At the r2SCAN level, the NbOI2-type monolayer NbOClBr oriented with Cl above and Br below (polar initial guess, then relaxed) (remark: the same calculation in r2SCAN+rVV10 missed its lab check) shows a polar displacement of the metals along the metal-oxygen chain axis of 0.131 Å. According to TASK, V_O near the orthorhombic HfO2(100)/amorphous SiO2 interface (5.8 Å into orthorhombic HfO2 from interface 1, site bonded to 3 Hf) (remark: one site in one model; the same calculation in HSE06 missed its lab check) has a transition level above valence band of orthorhombic HfO2 (+2/+1) of 3.25 eV, a transition level above valence band of orthorhombic HfO2 (+1/0) of 3.75 eV, a transition level above valence band of orthorhombic HfO2 (0/-1) of 4.92 eV and a transition level above valence band of orthorhombic HfO2 (-1/-2) of 4.89 eV.